Calculated properties

We ran AM05 on CdZn₂S₃ (space group P3m1) and found that its calculated band gap is 1.5 eV.
When LiNiGa6 (space group P4/mmm) is calculated with MACE-MPA-0 (machine-learned potential), the formation energy is -0.2 eV/atom.
When CsYHgSe₃ (space group Cmcm) (+1.5% uniaxial strain along [010], other dimensions held) is calculated with vdW-DF-C09, the hole mass (harmonic mean over directions) is 0.438 m_e.
We ran PBEsol on Cd2Sn2SiO8 (space group C2/m) (at 5 GPa) (remark: doubtful) and found that its hole mass (harmonic mean over directions) is 1.643 m_e.